Simulation summary

tetragonal (P42/nmc) ZrO2 with N on 3.12% of the anion sites and Cl on 3.12% of the anion sites (stress-free, Zr32O60N2Cl2 cell) was studied in HSE06 (remark: not checked against measurements; the tetragonal cell is distorted, and is tetragonal only on average), where its smallest pseudocubic lattice constant equals 5.129 Å, its median of the three pseudocubic lattice parameters equals 5.139 Å and its largest of the three pseudocubic cell lengths equals 5.293 Å.
Within PBEsol, the nonpolar orthorhombic Pbcn polymorph of HfO2 at an Ba cation fraction of 6.25% and a compensating O-vacancy site fraction of 3.12% (clamped to the polar phase's (111) plane at +2% biaxial strain, in its own lowest orientation, one quasi-random Hf30Ba2O62 cell) (remark: not checked against measurements) is found to have a smallest pseudocubic lattice constant of 5.049 Å, a median of the three pseudocubic lattice parameters of 5.237 Å and a largest of the three pseudocubic cell lengths of 5.452 Å.
Within r2SCAN, polar orthorhombic (Pca21) ZrO2 with La on 6.25% of the cation sites and compensating vacancies on 1.56% of the O sites (clamped to the polar phase's (111) plane at 0% biaxial strain, in its own lowest orientation, one quasi-random Zr30La2O63 cell) (remark: not checked against measurements) is found to have a smallest pseudocubic lattice constant of 5.100 Å, a median of the three pseudocubic lattice parameters of 5.149 Å and a largest of the three pseudocubic cell lengths of 5.313 Å.
Within r2SCAN+rVV10, antipolar orthorhombic (Pbca) HfO2 with S on 3.12% of the anion sites (stress-free, Hf32O62S2 cell) (remark: not checked against measurements) is found to have a smallest pseudocubic lattice constant of 5.019 Å, a median of the three pseudocubic lattice parameters of 5.073 Å and a largest of the three pseudocubic cell lengths of 5.260 Å.